DFT results

## Ga6ZnAgHf4 in C2/m
DFT (PBEsol) results
mean distance from Ga to its 6 nearest neighbours: 2.609 Å

## ordered Al0.5Ga0.5H3 in Imma
DFT (PBEsol) results
mean distance from Ga to its 6 nearest neighbours: 1.731 Å

## GaYSc8N10 in P2/m
DFT (PBEsol) results
mean distance from Ga to its 6 nearest neighbours: 2.249 Å
mean distance from Y to its 6 nearest neighbours: 2.318 Å